Calculated properties

When a substitutional Cu impurity at the Al site in InAl3P4 (P-43m, cubic) (an ordered alloy) is calculated with HSE06, the nearest-neighbor Cu-P distance (charge state 0) is 2.33 angstrom, the off-centre displacement of the Cu atom at charge 0 is 0.02 angstrom, the nearest-neighbor Cu-P distance (charge state -1) is 2.34 angstrom, the off-centre displacement of the Cu atom at charge -1 is 0.01 angstrom, the nearest-neighbor Cu-P distance (charge state -2) is 2.33 angstrom and the off-centre displacement of the Cu atom at charge -2 is 0.01 angstrom.
We ran r2SCAN on a substitutional Cu impurity at the Al site in InAlP2 (P-4m2, tetragonal) and found that its nearest-neighbor Cu-P distance (charge state -2) is 2.31 angstrom and its off-centre displacement of the Cu atom at charge -2 is 0.01 angstrom.